CoSi (P213), randomly placed Co vacancies, 6.2 per 100 lattice sites, or 12% of the Co sites by r2SCAN on PBEsol geometries -> DOS at EF 0.26 states/(eV atom)
Hf2PdH2 (I4/mmm), r2SCAN structure by PBEsol + Boltzmann transport with a constant mean free path (remark: the same calculation in r2SCAN missed its lab check) -> Hall carrier concentration nH at 295 K (from the magnitude of the mean RH) 6.84 ×10²² cm⁻³, μ_Hall/ℓ (T = 295 K, MFP ℓ in nm) 1.09 cm²/Vs
Ru(10-15) bearing an EtCp adlayer, 1.35 nm² surface supercell by optB88-vdW//rev-vdW-DF2 (remark: not checked against measurements; a forced packing, past saturation) -> ΔEf per adsorbate at 3.7 nm^-2 vs. CH4(g) and H2(g), mean 5.34 eV, ΔEf per adsorbate at 4.4 nm^-2 vs. CH4(g) and H2(g), mean 5.91 eV
O vacancy near the interface in HfO2/SiO2/Si(001), 1.1 Å into the amorphous HfO2 from interface 2, the first interface of SiO2 with HfO2, total charge 0, reaction: the O vacancy + H2 → 2 H on its cations by HSE (remark: one path at one site in one model; the start was held apart, and is no minimum; the H2 is bound to the site; not checked against measurements) -> ΔE_rxn -2.48 eV
aqueous conversion of [Zn(CH2N5)2(H2O)4] (octahedral, singlet, ligand bound by 2 ring N) to [Zn(CH2N5)2(H2O)3] (trigonal bipyramidal, singlet, ligand bound by 2 ring N), balanced by liquid water; ligand, in any protonation state: 5-aminotetrazolate by ωB97M-V/SMD//B3LYP-D4 with no outer waters (remark: not checked against measurements) -> standard Gibbs free energy change at 25 °C -3.8 kJ mol⁻¹
amorphous InGaZnO_x (In/Ga/Zn molar ratio 10/1/1), In atom (bonded to 6 O; to 5 O without the defect; 2.68 Å from the defect) at interstitial H (charge -1; as a hydroxyl; nearest metals Zn at 2.5 Å, In at 2.6 Å, In at 2.7 Å, In at 3.4 Å and In at 3.6 Å) by LAK on r2SCAN geometries (remark: such values missed their lab check, which had only other elements; a learned potential made the glass; it may ionize in a larger cell; metals trap two of the electrons, and in HSE06 such forms are almost never as stable as charge +1; includes a lasting rearrangement of the glass) -> ¹¹⁵In C_Q -295 MHz
zincblende GaP (F-43m), O incorporated on the P sublattice, q = 0, S = 1/2, approximately C_3v symmetry by r2SCAN on HSE06 geometries -> total spin population on the Ga atoms 0.59 electrons, total spin population on the O atoms 0.10 electrons, total spin population on the P atoms 0.31 electrons
wurtzite-structure Al0.67Sc0.33N containing 8.33 at.% calcium and 8.33 at.% silicon relative to total cations, fully relaxed, single Al24Sc16Si4Ca4N48 SQS by r²SCAN (remark: the same calculation in r2SCAN+rVV10 missed its lab check) -> ordinary component of the high-frequency dielectric tensor, E ⊥ c 5.07, high-frequency dielectric constant parallel to the c axis 5.27
wurtzite GaN, Zn incorporated on the Ga sublattice, charge 0, spin 1/2, about Cs symmetry, nucleus: Ga with 4 N at 1.93 to 1.96 Å, 5.0 Å from the atom with the most spin, mean of 2 alike by r2SCAN on HSE06 geometries -> ⁶⁹Ga quadrupolar coupling constant CQ -5.04 MHz, N↑ − N↓ in the atom's Voronoi cell 0.002 electrons
gas-phase dissociation ZnMe(OCH2CF3) → ZnMe + OCH2CF3 by B2GP-PLYP-D3(BJ)//ωB97X-D3(BJ) (remark: not checked against measurements) -> BDE(0 K) 4.03 eV
bond-breaking step MoOF* → MoF* + O* on nitrogen-precovered molybdenum (110), 7.1 N nm⁻², 1.12 nm² surface supercell by rev-vdW-DF2 (remark: this method puts whole depositions too far uphill; the layer rearranges into a higher form than its reference, and a lower one may exist) -> energy change of the surface reaction, each species adsorbed on its own -0.63 eV
Ir(111) surface with a 1/4 ML (2×2) oxygen overlayer in fcc hollow sites, C atom (bonded to 3 H and C; one of 2 alike) of intact adsorbed acetone, adsorbate coverage of 0.98 per nm² by r2SCAN ΔSCF on r2SCAN+rVV10 geometries -> C 1s core-level binding energy (CLBE, Fermi-level reference, aligned to one measured peak) 284.74 eV
polar orthorhombic Hf0.5Zr0.5O2 (space group 29) with a cation-site Ce fraction of 18.8%, fully relaxed, one Hf13Zr13Ce6O64 SQS, lowest unconstrained polarization switching pathway found for 32 f.u. by LDA (remark: not checked against measurements) -> energy barrier for polarization reversal 10.4 meV per formula unit
zinc-blende BP (F-43m), interstitial Fe by r²SCAN (remark: a lower state may be missing) -> number of unpaired electrons per defect of charge +1 3, number of unpaired electrons per defect of charge 0 2, m_loc(Fe), q = +1, PAW-sphere projection 2.13 μ_B, m_loc(Fe), q = 0, PAW-sphere projection 1.61 μ_B
amorphous InGaZnO_x (In/Ga/Zn molar ratio 3/1/1), O atom (neighbours Ga at 1.86 Å (which has 4 O), Ga at 1.91 Å (3 O), In at 2.07 Å (5 O); 2.64 Å from the defect) at an O vacancy holding one H (charge 0; as H on metal; the missing O was bonded to 3 In and 1 Ga; nearest metals Ga at 1.6 Å, In at 2.3 Å, In at 2.5 Å, In at 3.6 Å and Ga at 3.8 Å) by HSE06 on r2SCAN geometries (remark: not checked against measurements; a learned potential made the glass; it may ionize in a larger cell; this form is never the stable one in HSE06) -> ¹⁷O isotropic hyperfine coupling constant -134 MHz, ¹⁷O HFC tensor principal value of least magnitude -124 MHz, intermediate-magnitude principal value of the ¹⁷O hyperfine tensor -124 MHz, largest-magnitude principal component of the oxygen-17 hyperfine interaction -153 MHz
(-111)-oriented monoclinic HfO2 after surface hydroxylation (2.3 × 10¹⁴ terminal and 2.3 × 10¹⁴ bridging OH groups/cm²), surface Hf atom (bonded to 6 O, and to O of the adsorbate; 2.0 Å below the adsorbate-free surface's top heavy atom) beside reacted SiMe3(OMe) (split into C3H9Si (on O) and CH3O (on Hf)), adsorbate coverage of 0.76 per nm² by HSE06 ΔSCF on r2SCAN+rVV10 geometries (remark: its lab check passed, but had no case like this; other products may be lower; less sure for a transition metal in a compound) -> ΔEB(Hf 4f7/2) relative to the substrate line -0.15 eV
polar orthorhombic (Pca21) ZrO2 with Gd on 6.25% of the cation sites and compensating vacancies on 1.56% of the O sites, (111) film at +1% biaxial strain, one quasi-random Zr30Gd2O63 cell, uniform polarization reversal with the polar and spacer layers swapping roles by GGA-PBEsol (remark: the same calculation in r2SCAN+rVV10 missed its lab check; real films switch at far lower fields) -> ideal coercive field from the steepest point of the switching energy profile, forward 4.5 MV/cm, intrinsic coercive field from max. dE/dP along the path, backward switching 5.2 MV/cm
Zr(NMe2)4 adsorbed on bare Si0.5Ge0.5(100), with buckled dimers (p(2×2)), coverage 0.82 per nm², intact by r2SCAN+rVV10 (remark: this method missed its lab check; one random arrangement of the alloy) -> E_ads (negative for stable adsorption) -4.27 eV
gaseous Zn(N(CH3)2)(C2H5), 10 Pa in 100 Pa of N2 by unimolecular rate theory on CCSD(T)//PBE0-D3(BJ) (remark: the same calculation in ωB97M-V missed its lab check on main-group rates) -> log10 of the summed rate of all one-step unimolecular decomposition pathways in s⁻¹ at 100 °C -11.5, log10 of the summed rate of all one-step unimolecular decomposition pathways in s⁻¹ at 200 °C -6.4, log10 of the summed rate of all one-step unimolecular decomposition pathways in s⁻¹ at 300 °C -3.0, log10 of the summed rate of all one-step unimolecular decomposition pathways in s⁻¹ at 400 °C -0.7, T_dec (total one-step unimolecular decomposition rate = 0.01 s⁻¹) 340 °C
reaction Rh(cod)(Cp)* → Rh(Cp)* + cod* on Rh(211), cod: 1,5-cyclooctadiene by harmonic transition-state theory on RPBE//rev-vdW-DF2 (remark: DFT didn't follow the whole path; the reactant is unbound in this method, so this means little) -> log10 of the rate constant of the forward reaction in s⁻¹ at 200 °C 11.2, log10 of the rate constant of the forward reaction in s⁻¹ at 300 °C 11.6, log10 of the rate constant of the forward reaction in s⁻¹ at 400 °C 11.8
the aqueous cleavage of the Si-N bond of Si(NH2)(OH)2-NHSiH3 (a cluster model of silicon nitride) by water, 3 further explicit waters, in pure water, associative path by PBE0-D3(BJ)/SMD//B3LYP-D4 (remark: this method missed its lab check; the change with temperature is unreliable; ωB97M-V's Si-N barriers are far below those from measured etch rates) -> log10 of the pseudo-first-order Eyring rate constant per bond in s⁻¹ at 80 °C in pure water 4.9, log10 of the pseudo-first-order Eyring rate constant per bond in s⁻¹ at 160 °C in pure water 4.9
AlNi (Pm-3m), surface step with line direction [001] on the (110) plane, 1 ML step without reconstruction, from vicinal (210) (w_terrace = 6.1 Å), 2nd most stable step-edge termination at mid-range μ in PBEsol, CN_min = 8 (Ni), ΔN_Al = −0.5 per period referenced to bulk and terraces by r2SCAN+rVV10 on rescaled PBEsol geometries (remark: this method missed its lab check) -> formation energy per step period at the center of the chemical potential range bounded by the pure elements 983 meV, E_step per unit length (μ midway between the pure-element limits) 344.1 meV/Å, step formation energy per period in the Ni-rich limit (μ_Ni of pure Ni) 639 meV, step formation energy per period in the Al-rich limit (μ_Al of pure Al) 1328 meV
hafnon (HfO4Si), vacancy on the Si sublattice, charge +1, spin 3/2, about Cs symmetry, nucleus: O with 1 Si at 1.78 Å and 2 Hf at 2.20 to 2.29 Å, 4.59 Å from the atom with the most spin, mean of 2 alike by HSE (remark: this charge is never the stable one; a lower, rearranged state exists; the state is in doubt; the ground state is unsure) -> isotropic ¹⁷O HFCC -19.6 MHz, ¹⁷O axial hyperfine parameter b with A∥ = a + 2b -25.3 MHz, ¹⁷O CQ -6.90 MHz, EFG asymmetry parameter η 0.61, N↑ − N↓ in the atom's Voronoi cell 0.472 electrons, site-projected net spin of s character (PAW sphere) 0.011 electrons
low-density amorphous structure of InGaZnO4 at 4.75 grams per cubic centimetre, O atom (neighbours Zn at 1.83 Å (which has 3 O), In at 2.15 Å (6 O), In at 2.20 Å (6 O)), defect-free quenched configuration #8 by r²SCAN (remark: not checked against measurements; a learned potential made the glass) -> initial-state O 1s binding energy relative to the average for oxygen in the defect-free film -0.73 eV